With DFT-PBEsol, we obtain for substitutional Nb on the U site in tetragonal UNi2Ge2 (space group I4/mmm) (1 in 6) an average DOS within approximately ±0.4 eV of the Fermi level of 1.513 states/eV per atom, a spin polarization ratio near the Fermi energy of 9.16 %, a net spin magnetization integrated over the cell of 2.364 μ_B and a largest local spin magnetic moment μ_spin of 1.830 μ_B.
With DFT-r2SCAN, we obtain for hexagonal BaPd5 (space group P6/mmm) an average DOS within approximately ±0.4 eV of the Fermi level of 0.826 states/eV per atom.
With DFT-r2SCAN, we obtain for substitutional vanadium on the Sr site in orthorhombic Sr2CuO3 (space group Immm) (1 in 10) (remark: doubtful: the cells may be in different spin or electronic states, so their differences needn't come from the stated change) an average DOS within approximately ±0.4 eV of the Fermi level of 0.110 states/eV per atom.
Calculations on P substituting for N (site 2 of 2) in Hf8Al2C3N3 (space group P-3m1) (1 in 9) with DFT-PBEsol yield an average DOS within approximately ±0.4 eV of the Fermi level of 0.262 states/eV per atom.
Calculations on a neutral Ba interstitial in BaPtPdIn2 (space group P4/nmm) (30-atom cell) with SOGGA yield an average DOS within approximately ±0.4 eV of the Fermi level of 0.527 states/eV per atom.
With DFT-r2SCAN, we obtain for a neutral H interstitial in hexagonal Ta2NbWS8 (space group P-6m2) (36-atom cell) an average DOS within approximately ±0.4 eV of the Fermi level of 0.415 states/eV per atom.
With GFN1-xTB (tight binding), we obtain for a neutral Mo vacancy (next to 4 S and 2 Se) in monoclinic TiMo3S7Se (space group Pm) (24-atom cell) (remark: doubtful: it relaxed to a cell whose proportions differ from the given one's by over 8%) an average DOS within approximately ±0.4 eV of the Fermi level of 0.592 states/eV per atom.
With OFR2, we obtain for cubic ScCu5 (space group F-43m) an average DOS within approximately ±0.4 eV of the Fermi level of 0.538 states/eV per atom.
Calculations on a neutral Mo vacancy (site 1 of 2) in NbWMo2C2 (space group P21) (24-atom cell) with DFT-PBEsol yield an average DOS within approximately ±0.4 eV of the Fermi level of 0.482 states/eV per atom.
With rVV10, we obtain for substitutional Ir on the Pt site in rhombohedral PtTe (space group R-3m) (1 in 14) an average DOS within approximately ±0.4 eV of the Fermi level of 0.520 states/eV per atom.
With r²SCAN+SOC, we obtain for a neutral Al vacancy in hexagonal NbMoAlC (space group P63mc) (32-atom cell) an average DOS within approximately ±0.4 eV of the Fermi level of 0.429 states/eV per atom.
With DFT-PBEsol, we obtain for Re substituting for Sc in rock-salt ScS (space group Fm-3m) (1 in 16) an average DOS within approximately ±0.4 eV of the Fermi level of 0.495 states/eV per atom.
With TM, we obtain for substitutional Pt on the Co site in tetragonal CoSn2 (space group I4/mcm) (1 in 8) an average DOS within approximately ±0.4 eV of the Fermi level of 0.500 states/eV per atom.
With AM05, we obtain for a neutral H interstitial in hexagonal Cu3Al (space group P63/mmc) (24-atom cell) an average DOS within approximately ±0.4 eV of the Fermi level of 0.288 states/eV per atom.
Calculations on substitutional Sn on the Ta site in a sheet of PtTa2Se6 (1 in 6) with DFT-r2SCAN yield an average DOS within approximately ±0.4 eV of the Fermi level of 0.220 states/eV per atom.
Calculations on a neutral Zr-on-Hf antisite defect (site 1 of 3) in trigonal HfZrCN (space group P3m1) (36-atom cell) with DFT-HSE06 yield an average DOS within approximately ±0.4 eV of the Fermi level of 0.190 states/eV per atom.
With DFT-HSE06, we obtain for monoclinic Ga5AlN2As4 (space group Cm) an average DOS within approximately ±0.4 eV of the Fermi level of 0.014 states/eV per atom.
Calculations on tetragonal ordered In0.5Al0.5Ag3 (space group P4/mmm) with rVV10 yield an average DOS within approximately ±0.4 eV of the Fermi level of 0.314 states/eV per atom.
With DFT-HSE06, we obtain for cubic Yb3InC (space group Pm-3m) an average DOS within approximately ±0.4 eV of the Fermi level of 1.233 states/eV per atom.
Calculations on substitutional Si on the Ga site in tetragonal CrPt9Ga2 (space group P4/mmm) (1 in 8) with DFT-r2SCAN yield an average DOS within approximately ±0.4 eV of the Fermi level of 0.724 states/eV per atom, a spin polarization ratio near the Fermi energy of 26.31 %, a net spin magnetization integrated over the cell of 11.71 μ_B and a largest local spin magnetic moment μ_spin of 3.215 μ_B.
Calculations on Au7Zn (space group Fm-3m) with DFT-r2SCAN yield an average DOS within approximately ±0.4 eV of the Fermi level of 0.296 states/eV per atom.
Calculations on tetragonal BaPd2P4 (space group I4/mmm) with DFT-PBEsol yield an average DOS within approximately ±0.4 eV of the Fermi level of 0.272 states/eV per atom.
With r²SCAN+SOC, we obtain for a neutral C vacancy in hexagonal Ti4SiC2Sb (space group P-6m2) (32-atom cell) an average DOS within approximately ±0.4 eV of the Fermi level of 0.555 states/eV per atom.
With TM, we obtain for Nb substituting for V (site 2 of 2) in V2WMoSi8 (space group P2/m) (1 in 4) an average DOS within approximately ±0.4 eV of the Fermi level of 0.310 states/eV per atom.